{"formula": "gaseous TaF2Cl2⁻", "case": "singlet, anion of: dichlorodifluorotantalum", "xc": "r2SCAN-D4//ωB97X-D3(BJ)", "singlet-to-triplet electronic energy change [eV]": 0.22}
{"formula": "gaseous HfFCl", "case": "name: chlorofluorohafnium", "xc": "PBE0-D3(BJ)//ωB97X-D3(BJ)", "singlet-to-triplet electronic energy change [eV]": 0.33}
{"formula": "gaseous OsO2F⁻", "case": "singlet, anion of: fluorodioxoosmium", "xc": "r2SCAN-D4//ωB97X-D3(BJ)", "singlet-to-triplet electronic energy change [eV]": 0.22}
{"formula": "gaseous Ru(allyl)(CO)⁻", "case": "singlet, anion of: (allyl)(carbonyl)ruthenium", "xc": "B2GP-PLYP-D3(BJ)//ωB97X-D3(BJ)", "remark": "a ground state's spin is unsure", "singlet-to-triplet electronic energy change [eV]": 0.50}
{"formula": "gaseous Ir(CO)(PF3)⁺", "case": "singlet, cation of: carbonyl(trifluorophosphine)iridium", "xc": "ωB97M-V//ωB97X-D3(BJ)", "singlet-to-triplet electronic energy change [eV]": 0.36}
{"formula": "gaseous RuBr4", "case": "name: ruthenium tetrabromide", "xc": "ωB97M-V//ωB97X-D3(BJ)", "singlet-to-triplet electronic energy change [eV]": 0.32, "singlet–quintet electronic energy gap (E_quintet − E_singlet) [eV]": 0.33}
{"formula": "gaseous Rh(Me-amd)", "case": "name: (N,N'-dimethylacetamidinato)rhodium", "xc": "PBE0-D3(BJ)//ωB97X-D3(BJ)", "remark": "a ground state's spin is unsure", "singlet-to-triplet electronic energy change [eV]": 0.04}
{"formula": "gaseous MoO(OMe)2", "case": "name: dimethoxooxomolybdenum", "xc": "r2SCAN-D4//ωB97X-D3(BJ)", "remark": "a ground state's spin is unsure", "singlet-to-triplet electronic energy change [eV]": -0.09}
{"formula": "gaseous Ga(acac)2⁻", "case": "singlet, rearranged, anion of: bis(acetylacetonato)gallium", "xc": "ωB97M-V//ωB97X-D3(BJ)", "singlet-to-triplet electronic energy change [eV]": 0.94}
{"formula": "gaseous IrHF3⁺", "case": "singlet, cation of: trifluorohydridoiridium", "xc": "PBE0-D3(BJ)//ωB97X-D3(BJ)", "singlet-to-triplet electronic energy change [eV]": 0.38}
{"formula": "gaseous Rh(dmae)2⁺", "case": "singlet, cation of: bis(2-dimethylaminoethoxo)rhodium", "xc": "ωB97M-V//ωB97X-D3(BJ)", "singlet-to-triplet electronic energy change [eV]": 0.15}
{"formula": "gaseous TiCp(OMe)2⁻", "case": "singlet, anion of: (cyclopentadienyl)dimethoxotitanium", "xc": "r2SCAN-D4//ωB97X-D3(BJ)", "remark": "a ground state's spin is unsure; more diffuse functions might bind the anion more; the ion is at best metastable", "singlet-to-triplet electronic energy change [eV]": -0.02}
{"formula": "gaseous Mo(NtBu)(NH2)2", "case": "name: diamido(tert-butylimido)molybdenum", "xc": "B2GP-PLYP-D3(BJ)//ωB97X-D3(BJ)", "remark": "a ground state's spin is unsure", "singlet-to-triplet electronic energy change [eV]": 0.16}
{"formula": "gaseous Rh(hfac)(CO)", "case": "name: carbonyl(hexafluoroacetylacetonato)rhodium", "xc": "ωB97M-V//ωB97X-D3(BJ)", "singlet-to-triplet electronic energy change [eV]": 0.36}
{"formula": "gaseous HfMe2", "case": "name: dimethylhafnium", "xc": "B2GP-PLYP-D3(BJ)//ωB97X-D3(BJ)", "remark": "the spin-orbit correction may lower a closed shell slightly too much", "singlet-to-triplet electronic energy change [eV]": 0.46}
{"formula": "gaseous MoO(NH2)2", "case": "name: diamidooxomolybdenum", "xc": "PBE0-D3(BJ)//ωB97X-D3(BJ)", "remark": "a ground state's spin is unsure", "singlet-to-triplet electronic energy change [eV]": -0.11}